HSE06 run on oxygen vacancy in amorphous Ga–Zn–O (Ga:Zn = 1:1), model 4 (162 atoms/cell) (remark: a learned potential made the glass; not checked against measurements; the RPA puts such levels lower in energy; corrected for the glass's own relaxation) finished: transition level below conduction band (+2/0, between each charge's most stable site) = 0.12 eV
HSE06 (relaxed in HSE06) run on one N atom replacing one O atom in amorphous In-Ga oxide (In:Ga atomic ratio 3:1), at an O site with original In–O bond lengths of 2.15, 2.16, 2.17 and 2.21 Å (remark: a learned potential made the glass; not checked against measurements, and a related check on crystals missed; one site in one model; includes a lasting rearrangement of the glass) finished: transition level below conduction band (+1/0) = 0.93 eV, transition level above valence band (+1/-1) = 1.15 eV, transition level above valence band (+1/0) = 1.31 eV
HISS run on interstitial oxygen in amorphous indium gallium zinc oxide (In:Ga:Zn = 5:1:6), at a site where it rests at charge 0 as a peroxide ion, with O bonded to In at 2.24 Å, In at 2.31 Å, Zn at 2.42 Å, and O bonded to In at 2.20 Å, In at 2.31 Å, In at 2.35 Å (remark: a learned potential made the glass; not checked against measurements, and a related check on crystals missed; a single hole may be bound too weakly; one site in one model) finished: transition level below conduction band (0/-1) = 0.24 eV, transition level below conduction band (-1/-2) = 1.59 eV, transition level above valence band (0/-1) = 2.83 eV, transition level above valence band (-1/-2) = 1.48 eV
DD-PBE0 run on nitrogen-on-oxygen substitutional defect in amorphous indium-gallium-zinc oxide (In:Ga:Zn molar ratio of 2:2:1), O site with Ga–O = 1.93 Å, In–O = 2.09, 2.15 Å and Zn–O = 2.15 Å before defect formation (remark: a learned potential made the glass; not checked against measurements, and a related check on crystals missed; a single hole may be bound too weakly; one site in one model) finished: transition level below conduction band (+1/0) = 1.26 eV, transition level below conduction band (0/-1) = 1.16 eV, transition level above valence band (+1/0) = 2.20 eV, transition level above valence band (0/-1) = 2.30 eV
HSE06 (relaxed in HSE06) run on nitrogen-on-oxygen substitutional defect in amorphous indium-gallium-zinc oxide (In:Ga:Zn molar ratio of 3:1:1), in place of an O atom that was bonded to two Zn (2.00, 2.06 Å) and two In (2.12, 2.21 Å) (remark: a learned potential made the glass; not checked against measurements, and a related check on crystals missed; the RPA puts such levels lower in energy; one site in one model) finished: transition level below conduction band (+1/-1) = 0.59 eV
HSE06 run on one N atom replacing one O atom in amorphous In-Zn oxide (In:Zn atomic ratio 1:5), at an O site with original Zn–O bond lengths of 1.96, 1.99, 2.01 and 2.09 Å (remark: a learned potential made the glass; not checked against measurements, and a related check on crystals missed; a single hole may be bound too weakly; one site in one model) finished: transition level below conduction band (+1/0) = 0.36 eV, transition level below conduction band (0/-1) = 0.71 eV, transition level above valence band (+1/0) = 1.77 eV, transition level above valence band (0/-1) = 1.41 eV
HSE06 run on interstitial oxygen in amorphous indium gallium zinc oxide (In:Ga:Zn = 1:4:1), site with a peroxide configuration at q = 0, one O bonded to two In (2.19, 2.19 Å), the other to Ga (1.87 Å) and In (2.27 Å) (remark: a learned potential made the glass; not checked against measurements, and a related check on crystals missed; the RPA puts such levels lower in energy; one site in one model; includes a lasting rearrangement of the glass) finished: transition level below conduction band (0/-2) = 1.40 eV
r2SCAN run on oxygen interstitial (O_i) in amorphous Ga-Zn oxide with Ga:Zn = 1:5, where at net charge 0 the defect is a peroxide dumbbell, its two O ends bound to Zn at 2.03/2.04/2.06 Å and 1.93/2.10 Å respectively (remark: a learned potential made the glass; not checked against measurements, and a related check on crystals missed; the RPA puts such levels lower in energy; one site in one model) finished: transition level below conduction band (0/-2) = 0.72 eV
HISS run on interstitial O in amorphous In-Ga-Zn oxide (In:Ga:Zn = 1:2:1), at a site where it rests at charge 0 as a peroxide ion, with O bonded to Zn at 2.04 Å, Zn at 2.04 Å, Zn at 2.05 Å, and O bonded to Ga at 2.01 Å, In at 2.20 Å (remark: a learned potential made the glass; not checked against measurements, and a related check on crystals missed; a single hole may be bound too weakly; one site in one model; includes a lasting rearrangement of the glass) finished: transition level below conduction band (-1/-2) = 2.06 eV, transition level above valence band (-1/-2) = 1.57 eV
HISS run on one N atom replacing one O atom in amorphous In-Ga oxide (In:Ga atomic ratio 1:1), on a threefold-coordinated O site with Ga (1.84, 1.84 Å) and In (2.18 Å) neighbors in the pristine host (remark: a learned potential made the glass; not checked against measurements, and a related check on crystals missed; a single hole may be bound too weakly; one site in one model) finished: transition level below conduction band (0/-1) = 0.65 eV, transition level above valence band (0/-1) = 3.14 eV
HISS run on O-site vacancy in a low-density amorphous InGaZnO₄ model (5.24 g/cm³), model 8 (168 atoms/cell) (remark: a learned potential made the glass; not checked against measurements; corrected for the glass's own relaxation) finished: transition level below conduction band (+2/0, between each charge's most stable site) = 0.20 eV
HSE06 run on one N atom replacing one O atom in amorphous Ga-Zn oxide (Ga:Zn atomic ratio 1:2), oxygen site, original nearest neighbors: Ga 1.82 Å, Zn 1.92 Å, Zn 1.99 Å (remark: a learned potential made the glass; not checked against measurements, and a related check on crystals missed; the RPA puts such levels lower in energy; one site in one model) finished: transition level below conduction band (+1/-1) = 1.35 eV
HSE06 run on fluorine-on-oxygen substitutional defect in amorphous indium-gallium-zinc oxide (In:Ga:Zn molar ratio of 1:3:2), first shell of the O site before the defect is introduced: Ga at 1.82 Å, Zn at 1.99, 2.00 and 2.02 Å (remark: a learned potential made the glass; not checked against measurements; one site in one model) finished: transition level below conduction band (+1/-1) = -0.39 eV
HISS run on self-trapped holes (a peroxide at charge +2) in amorphous In-Ga-Zn oxide (In:Ga:Zn = 3:1:2), on atoms within a few Å of an O site at the top of the valence band, originally bonded to Zn at 1.96 Å, In at 2.05 Å, In at 2.07 Å (remark: a learned potential made the glass; not checked against measurements, and a related check on crystals missed; a single hole may be bound too weakly; one site in one model) finished: transition level below conduction band (+2/+1) = 1.69 eV, transition level below conduction band (+1/0) = 2.02 eV, transition level above valence band (+2/+1) = 1.35 eV, transition level above valence band (+1/0) = 1.02 eV
HISS run on O₂ as a molecular interstitial in an amorphous oxide with cation composition In:Ga = 1:5, void-adjacent site whose q = 0 configuration is triplet O₂ with neither O metal-bound (remark: a learned potential made the glass; not checked against measurements, and a related check on crystals missed; one site in one model; includes a lasting rearrangement of the glass) finished: transition level below conduction band (0/-2) = 1.34 eV, transition level below conduction band (-1/-2) = 1.21 eV
r2SCAN run on one N atom replacing one O atom in amorphous In-Zn oxide (In:Zn atomic ratio 1:3), at an O site with original bond lengths of 1.95, 1.99 and 2.04 Å (Zn–O) and 2.08 Å (In–O) (remark: a learned potential made the glass; not checked against measurements, and a related check on crystals missed; the RPA puts such levels lower in energy; one site in one model; may include the glass's own relaxation) finished: transition level below conduction band (+1/-1) = 0.36 eV